First-principles data

Within r2SCAN + spin-orbit coupling, C20H18I4N4O2 [#2] is found to have a valence-band spin splitting of 0.00 meV, a valence-band linear Rashba/Dresselhaus spin-splitting coefficient of 0.00 eV Å, a CB spin splitting of 0.00 meV and a k-linear conduction-band spin-splitting coefficient of 0.00 eV Å.